Within r2SCAN molecular dynamics, the recoil ejection of C from the surface of bare 4H-SiC(11-20) (single recoil event of 17.77 eV, C knocked outward at 0° to the surface normal, starting 1.56 Å below the highest atom, 4 C-Si bonds to the substrate, 1.07 nm² supercell at 0 K) is found to have a greatest force pulling the C back of 11.43 eV/Å, a rise of the C at the greatest force of 0.71 Å, an angle of its flight from the normal (as the C comes clear) of 64 degrees, a kinetic energy of its lateral motion (as the C comes clear) of 2.68 eV, a kinetic energy of the slab (as the C comes clear) of 1.13 eV and a largest displacement in the slab (as the C comes clear) of 1.01 Å. Within RPBE//rev-vdW-DF2, the reaction Ti(NH3)CpCl* → Ti(NH3)(Cp)* + Cl* on N/Ti-terminated TiN(100) (remark: the top lies below the separated reactants or products) is found to have an activation barrier from the adsorbed reactant of 0.64 eV. Within DFT-HSE06, interstitial Fe in wurtzite CdSe [P63mc] (remark: a lower state may be missing; spin-orbit coupling matters here, and is left out; less sure for a partly filled d or f shell; this method missed its lab check) is found to have a transition level above valence band (+2/+1) of 1.20 eV and a transition level below conduction band (+2/+1) of 0.38 eV. A Ti-on-Ge substitution in ordered Ge0.25Si0.75 [#115] (ordered phase of the alloy) was studied in DD-RSH-CAM (remark: this method missed its lab check), where its highest stable charge equals 0.00 e and its lowest stable charge equals -1 e.